Computed values

[HSE06] wurtzite GaN (P6_3mc), Ti at an interstitial site, charge +3, spin 1/2, about Cs symmetry, nucleus: Ga with 4 N at 1.84 to 2.04 Å and 1 Ti at 2.51 Å, 2.51 Å from the atom with the most spin, mean of 2 alike (remark: the isotropic part lacks core polarization): ⁶⁹Ga principal hyperfine coupling constant (smallest in magnitude) = -11.5 MHz, middle principal value of A(⁶⁹Ga) by magnitude = -14.9 MHz, ⁶⁹Ga A-tensor eigenvalue of largest magnitude = -16.4 MHz